First-principles data

## Ca2CoCuO4 in Cmmm
SCAN+rVV10 results
near-Fermi-level density of states (DOS, window half-width ≈ 0.4 eV): 0.362 states/eV per atom
spin polarization near the Fermi level: -21.92 %
largest on-site spin moment: 2.546 Bohr magnetons

## Hf₂TaS₄Te₂ in P3m1, #156
MS1 results
near-Fermi-level density of states (DOS, window half-width ≈ 0.4 eV): 0.362 states/eV per atom

## BaSiSe₃ in C2/m, #12, (001) surface plane, film 16.0 angstroms in thickness
HSE06 results
E_vac − E_CBM: 2.3 eV

## Pd₂₀Ag₃Au in I4/mmm, #139
PBEsol results
calculated bandgap energy: 0.0 eV